Relaxed structures from a DFT study of these cases:
- an O vacancy with added S near the interface of nitrided SiO2 on the polar faces of 4H-SiC
- an O vacancy near the interface of nitrided SiO2 on the polar faces of 4H-SiC

They can include metastable forms and reference structures, such as a clean host or a free molecule. Learned potentials proposed many of the starting structures, and made any amorphous part.

A periodic cell (C83H3N13O61SSi122, charge +1, net moment 1 μB), relaxed in HSE06:
283
Lattice="11.0972 0 0 -0.4268 11.089 0 -0.4669 -0.38 26.8402" pbc="T T T"
C 7.995 0.705 0.558
C 2.038 2.063 0.726
C 3.295 7.292 0.692
C 0.212 7.945 0.676
C 10.138 2.938 0.812
C 6.343 6.519 0.754
N 5.014 1.382 0.943
C 1.224 5.061 0.88
N 8.38 8.791 0.901
N 5.412 9.572 0.884
N 10.551 10.974 0.913
N 7.103 3.612 0.987
N 4.202 4.288 0.991
N 9.256 5.826 1.021
N 2.458 10.254 0.959
Si 9.736 1.137 1.317
Si 5.033 7.859 1.287
Si 1.999 8.554 1.33
Si 10.053 9.291 1.296
Si 7.11 10.014 1.261
Si 1.585 0.328 1.366
Si 6.69 1.907 1.358
Si 3.767 2.593 1.371
Si 0.774 3.334 1.432
Si 8.784 4.139 1.436
Si 5.85 4.782 1.443
Si 2.954 5.521 1.433
Si 8.054 7.08 1.405
Si 4.146 10.763 1.371
Si -0.153 6.252 1.47
C 9.69 1.14 3.221
C 4.998 7.781 3.203
C 1.998 8.503 3.231
C 10.132 9.245 3.212
C 7.135 10.037 3.192
C 1.584 0.386 3.257
C 6.716 1.864 3.251
C 3.719 2.599 3.268
C 0.753 3.341 3.3
C 8.838 4.095 3.306
C 5.862 4.836 3.31
C 2.889 5.572 3.303
C -0.114 6.295 3.323
C 7.983 7.064 3.283
C 4.148 10.741 3.259
Si 8.843 10.494 3.843
Si 6.282 0.149 3.879
Si 3.292 0.878 3.892
Si 0.305 1.613 3.884
Si 8.413 2.361 3.889
Si 5.432 3.098 3.898
Si 2.46 3.838 3.913
Si 10.553 4.569 3.92
Si 7.563 5.337 3.92
Si 4.589 6.072 3.905
Si 1.596 6.796 3.906
Si 9.694 7.547 3.901
Si 6.703 8.308 3.858
Si 3.714 9.015 3.862
Si 0.727 9.747 3.87
C 6.281 0.15 5.781
C 3.295 0.885 5.787
C 0.305 1.618 5.777
C 8.417 2.362 5.783
C 5.438 3.105 5.788
C 2.454 3.846 5.797
C 10.554 4.58 5.8
C 7.563 5.337 5.801
C 4.586 6.075 5.792
C 1.593 6.803 5.796
C 9.692 7.549 5.789
C 6.699 8.295 5.767
C 3.715 9.016 5.771
C 0.732 9.747 5.77
C 8.841 10.49 5.751
Si 1.587 0.381 6.391
Si 9.696 1.119 6.385
Si 6.713 1.87 6.409
Si 3.735 2.611 6.405
Si 0.743 3.346 6.4
Si 8.84 4.095 6.398
Si 5.859 4.835 6.413
Si 2.883 5.575 6.407
Si -0.121 6.316 6.4
Si 7.984 7.062 6.408
Si 5 7.795 6.41
Si 2.014 8.524 6.415
Si 10.124 9.269 6.402
Si 7.134 10.01 6.398
Si 4.147 10.74 6.405
C 1.585 0.382 8.272
C 9.691 1.121 8.265
C 6.708 1.882 8.299
C 3.737 2.622 8.285
C 0.739 3.355 8.283
C 8.829 4.109 8.272
C 5.85 4.84 8.303
C 2.881 5.581 8.286
C -0.13 6.329 8.276
C 7.982 7.065 8.301
C 4.994 7.796 8.302
C 2.008 8.53 8.313
C 10.122 9.28 8.297
C 7.128 10.015 8.293
C 4.141 10.746 8.304
Si -0.113 -0.088 8.929
Si 7.991 0.647 8.927
Si 5.004 1.382 8.935
Si 2.041 2.093 8.88
Si 10.097 2.852 8.856
Si 7.136 3.61 8.928
Si 4.15 4.344 8.942
Si 1.17 5.114 8.88
Si 9.274 5.826 8.92
Si 6.276 6.564 8.937
Si 0.297 8.039 8.944
Si 8.417 8.79 8.929
Si 5.423 9.51 8.938
Si 2.434 10.252 8.949
Si 3.293 7.296 8.95
C 2.048 2.088 10.737
C 10.082 2.859 10.703
C 1.165 5.135 10.738
C -0.111 -0.07 10.832
C 7.987 0.66 10.822
C 4.996 1.391 10.829
C 7.139 3.625 10.819
C 4.146 4.353 10.846
C 9.274 5.835 10.812
C 6.274 6.57 10.829
C 0.279 8.044 10.847
C 8.414 8.808 10.817
C 5.41 9.506 10.834
C 3.278 7.295 10.853
C 2.421 10.254 10.855
Si 0.729 3.363 11.132
Si 9.703 1.173 11.439
Si 6.703 1.906 11.444
Si 8.866 4.104 11.418
Si 7.988 7.08 11.423
Si 7.113 10.027 11.442
Si 1.584 0.422 11.504
Si 3.702 2.628 11.458
Si 5.861 4.85 11.477
Si 2.84 5.568 11.487
Si -0.124 6.307 11.483
Si 4.98 7.776 11.492
Si 1.98 8.523 11.483
Si 10.114 9.308 11.47
Si 4.135 10.752 11.457
C 0.736 3.352 12.853
C 9.721 1.199 13.343
C 6.691 1.918 13.318
C 8.911 4.103 13.312
C 7.997 7.095 13.279
C 7.101 10.036 13.316
C 4.134 10.738 13.338
C 3.686 2.638 13.355
C 5.903 4.857 13.385
C 2.822 5.53 13.415
C -0.128 6.284 13.428
C 4.963 7.745 13.409
C 1.964 8.512 13.362
C 10.109 9.341 13.371
C 1.585 0.443 13.48
Si 6.253 0.19 13.933
Si 0.356 1.873 13.894
Si 8.418 2.424 13.925
Si 2.211 3.766 13.875
Si -0.369 4.418 13.881
Si 7.663 5.373 13.903
Si 3.677 9.009 13.928
Si 8.789 10.574 13.932
Si 3.328 0.914 13.994
Si 5.413 3.156 13.993
Si 9.672 7.615 13.953
Si 6.695 8.294 13.956
Si 4.545 5.984 14.059
Si 1.563 6.763 14.082
Si 0.712 9.769 14.068
C 0.744 3.338 15.167
H 6.713 8.294 15.434
O 7.943 5.521 15.508
O 3.472 8.963 15.546
O 3.624 0.984 15.612
O 8.515 10.686 15.559
N 6.277 0.419 15.665
N 5.333 3.118 15.741
O 4.528 5.679 15.69
N 9.494 7.818 15.661
N 0.728 9.453 15.807
N 1.625 6.822 15.853
S 8.595 2.56 16.043
Si 7.874 0.603 16.297
Si 5.037 1.479 16.283
H 0.723 3.312 16.254
Si 2.121 8.463 16.296
Si 8.973 6.367 16.426
Si 4.991 4.502 16.74
O 10.342 5.481 16.667
Si -0.627 8.808 16.698
Si 0.596 6.276 17.165
O 6.114 5.186 17.691
O 8.198 6.797 17.745
O 0.023 7.704 17.704
O 7.757 0.413 17.849
O 2.576 8.462 17.821
O 9.777 9.714 17.84
O 4.892 1.512 17.893
O 3.92 3.924 17.853
Si 6.879 6.325 18.541
O 1.137 5.653 18.58
Si 3.995 2.572 18.765
O 5.962 7.633 18.798
O 0.284 0.64 18.87
O 2.517 1.969 18.989
Si 10.026 10.451 19.256
Si 7.595 0.23 19.421
Si 2.441 8.833 19.376
O 2.092 10.411 19.426
Si 1.726 0.725 19.61
O 5.975 10.248 19.618
O 7.464 5.72 19.907
Si 5.484 8.723 19.896
O 8.6 10.772 19.88
Si 0.671 6.344 20.018
O 3.889 8.66 20.048
O 7.446 1.677 20.121
O 10.139 6.158 20.12
O 1.383 7.814 20.066
O 4.638 2.76 20.224
O -0.336 9.785 20.575
Si 8.81 5.462 20.763
O 8.944 3.838 20.898
O 1.409 0.855 21.207
Si 7.93 2.648 21.341
O 6.123 8.294 21.309
O 1.203 5.641 21.381
Si 5.137 2.575 21.746
O 6.562 3.331 21.89
Si 0.216 10.651 21.853
O 5.442 1.038 22.181
O 8.553 6.118 22.209
O 7.578 10.33 22.19
O 8.637 1.755 22.493
Si 6.579 9.134 22.598
O 10.51 -0.025 22.789
O 4.005 3.096 22.756
O 1.275 9.9 22.822
Si 8.955 0.254 23.007
Si 1.305 5.761 22.985
O 5.32 9.796 23.349
O 1.853 4.353 23.52
Si 7.736 6.563 23.509
O 2.341 6.906 23.45
O 7.348 8.118 23.544
Si 5.286 0.23 23.573
O 6.406 5.659 23.684
O -0.083 6.093 23.736
O 3.727 0.216 23.904
Si 3.196 3.642 24.029
Si 2.046 10.345 24.179
O 8.602 -0.02 24.58
O 4.59 7.29 24.674
O 6.14 0.886 24.805
O 4.2 4.658 24.785
Si 5.295 5.838 24.829
O 8.652 6.461 24.814
Si 2.998 7.508 24.786
O 2.578 9.039 24.942
O 2.649 2.528 25.067
Si 10.15 6.024 25.099
O 1.521 0.116 25.154
O -0.044 2.134 25.224
O 8.294 2.351 25.357
Si 7.608 0.861 25.517
O 10.027 4.449 25.493
Si 1.437 1.643 25.685
Si 9.754 2.895 25.831
O 2.552 6.702 26.134
O -0.288 7.133 26.128
O 6.109 5.864 26.22
H 0.801 4.684 26.632
